Relaxed structures from a DFT study of vanadium (V, which isn't a vacancy) on Hf's site in HfSiO4 (I41/amd)

They can include metastable forms, forms that only their symmetry keeps from distorting, and reference structures, such as a clean host or a free molecule. Many lattices were held, and may come from another functional. Learned potentials proposed many of the starting structures, and made any amorphous part.

A supercell with the defect (29 Hf, 120 O, 30 Si and 1 V atoms, charge +1), relaxed in r2SCAN:
180
Lattice="9.8718 3.2906 8.9562 3.2906 -9.8718 -8.9562 -3.2906 9.8718 -8.9562" pbc="T T T"
O -0.019 0.436 -16.757
Si -0.005 1.645 -15.669
O 1.212 -1.644 -15.258
O 1.215 1.644 -14.597
Hf 3.289 1.645 -14.181
O 3.296 -0.429 -13.765
O 0.029 3.72 -13.094
Si 3.291 -1.645 -12.686
Hf 0.001 1.635 -12.684
O 2.065 -4.951 -12.268
O 2.081 1.642 -12.277
O 4.516 1.66 -12.268
O 2.073 -1.656 -11.608
O 4.508 -1.634 -11.608
Si 3.287 -4.938 -11.196
Si 3.294 1.648 -11.195
Hf 0.028 4.931 -11.202
O -0.003 0.411 -10.777
O 6.582 0.538 -10.795
O 0.009 2.85 -10.783
O 6.58 3.018 -10.771
O 3.277 -6.159 -10.122
O 3.292 -3.725 -10.115
O 3.288 0.434 -10.114
O 3.304 2.869 -10.122
Hf 3.287 -8.226 -9.69
Hf 3.291 -1.645 -9.704
Si -0.001 1.633 -9.704
Si 6.58 1.745 -9.702
Hf 3.294 4.935 -9.69
O 5.398 4.935 -9.354
O 1.209 -1.674 -9.296
O 5.372 -1.616 -9.296
O -1.203 4.931 -9.297
O 1.224 4.932 -9.293
O 5.366 -4.933 -8.626
O 1.215 1.642 -8.626
O 5.362 1.697 -8.631
O 7.796 1.7 -8.632
O -1.216 8.231 -8.625
Hf 3.296 -4.934 -8.21
Si 6.584 -1.629 -8.212
Hf 3.285 1.643 -8.21
Si 0.005 4.932 -8.211
Si 6.581 4.936 -8.232
O 3.274 -7.016 -7.8
O 3.296 -2.861 -7.797
O 3.286 -0.43 -7.797
O 3.307 3.725 -7.8
O 3.309 6.146 -7.801
O 6.58 -2.849 -7.135
O 6.585 -0.414 -7.133
O 0.007 3.717 -7.131
O 6.58 3.727 -7.15
O -0.001 6.148 -7.133
O 6.582 6.145 -7.15
Hf 6.589 -4.931 -6.72
Si 3.291 -1.645 -6.717
Hf -0.007 1.64 -6.72
Hf 6.576 1.653 -6.714
Si 3.295 4.936 -6.713
Hf 0 8.226 -6.717
O 2.087 -4.935 -6.299
O 4.522 -4.94 -6.301
O 2.059 1.649 -6.301
O 4.494 1.645 -6.299
O 8.653 1.638 -6.303
O 2.079 8.225 -6.302
O 4.51 8.233 -6.303
O 2.075 -1.65 -5.637
O 8.661 -1.662 -5.634
O 4.506 -1.64 -5.637
O 2.076 4.937 -5.641
O 4.508 4.937 -5.634
O 8.655 4.935 -5.634
Si 3.308 -4.939 -5.222
Hf 6.579 -1.64 -5.224
Si 3.274 1.648 -5.222
Si 9.868 1.64 -5.223
Hf 0.001 4.936 -5.225
Hf 6.581 4.936 -5.223
Si 3.294 8.231 -5.223
O 6.636 -6.151 -4.802
O 6.633 -3.717 -4.803
O -0.052 0.427 -4.803
O 6.578 0.43 -4.808
O -0.054 2.86 -4.802
O 6.576 2.86 -4.815
O -0.005 7.01 -4.809
O 6.587 7.012 -4.815
O 9.871 -3.753 -4.08
O 3.32 -3.727 -4.138
O 3.261 0.436 -4.138
O 9.868 0.422 -4.141
O 9.867 2.849 -4.137
O 3.261 2.861 -4.138
O 3.295 7.023 -4.137
O 3.294 9.45 -4.141
Si 6.681 -4.934 -3.732
Hf 3.291 -1.645 -3.729
Hf 9.871 -1.649 -3.744
Si -0.1 1.644 -3.732
Si 6.569 1.646 -3.73
Hf 3.289 4.947 -3.727
Si 6.594 8.226 -3.73
O 7.804 -1.658 -3.312
O 1.211 -1.647 -3.319
O 5.37 -1.644 -3.319
O 1.209 4.94 -3.321
O 5.366 4.936 -3.318
O 7.797 4.936 -3.318
O 7.954 -4.935 -2.663
O 5.347 1.649 -2.657
O 7.786 1.636 -2.651
O 5.376 8.236 -2.651
O 7.816 8.223 -2.656
O 5.474 -4.937 -2.639
O 1.107 1.646 -2.639
V 9.872 -4.936 -2.239
Si 6.584 -1.649 -2.238
Hf 9.866 1.618 -2.232
Hf 3.263 1.651 -2.246
Si 6.581 4.936 -2.239
Hf 3.296 8.254 -2.232
O 9.873 -3.017 -1.815
O 3.302 -2.863 -1.826
O 9.871 -0.537 -1.839
O 3.28 -0.428 -1.826
O 3.282 3.731 -1.826
O 3.294 6.17 -1.822
O 6.597 -2.87 -1.166
O 6.577 -0.436 -1.157
O 6.581 3.72 -1.16
O 6.581 6.152 -1.16
O 6.585 10.308 -1.156
Hf 6.57 1.644 -0.75
Hf 6.592 8.228 -0.75
Si 9.873 -1.744 -0.746
Si 3.291 -1.645 -0.748
Si 3.291 4.948 -0.748
O 11.055 -4.935 -0.398
O 2.067 1.648 -0.337
O 4.494 1.65 -0.341
O 8.656 1.616 -0.34
O 4.507 8.256 -0.339
O 4.507 -1.65 0.331
O 8.657 -1.699 0.324
O 11.091 -1.697 0.325
O 4.505 4.942 0.337
O 8.657 4.93 0.337
Hf 6.581 -1.644 0.747
Si 3.286 1.649 0.745
Si 9.869 1.629 0.744
Hf 6.581 4.936 0.745
Hf 6.581 11.516 0.747
O 6.58 0.431 1.163
O 6.58 2.863 1.156
O 6.582 7.009 1.156
O 6.583 9.441 1.163
O 3.292 0.433 1.824
O 9.868 0.415 1.823
O 9.873 2.849 1.821
O 3.284 2.864 1.825
Hf 9.877 -1.652 2.242
Si 6.581 1.65 2.235
Si 6.581 8.222 2.235
O 5.372 4.937 2.672
O 7.79 4.936 2.672
O 5.372 1.664 3.323
O 7.792 1.662 3.322
O 7.791 8.208 3.323
Hf 9.874 1.64 3.733
Si 6.581 4.936 3.754
O 9.876 -0.43 4.148
O 6.582 3.753 4.876
Hf 6.582 1.649 5.212
O 8.648 1.658 5.644
O 8.499 4.935 6.293
Si 9.869 1.649 6.718
O 9.856 2.87 7.79
